Calculated properties

Within DFT (LDA), a V$_{Ti}^{0}$ center in trigonal WTiSe$_2$Te$_2$ (#156) (24-atom cell, from the pure elements) (remark: doubtful: it includes the strain energy of another functional's geometry) is found to have a ΔE$_f$ of 3.36 eV.